ordered PbSe0.75S0.25 (Pm-3m) by hybrid DFT (HSE06) (remark: doubtful: it includes the strain energy of another functional's geometry) => energy relative to the composition-weighted average of PbSe and PbS in their Fm-3m forms 9.736 meV atom⁻¹